Computed values

Calculations on SiSn₁₁ [C2] with DFT (PBEsol) (remark: doubtful: two programs disagree under PBEsol) yield an energy of mixing from Si and Sn in the P43212 structure of 30.55 meV/atom.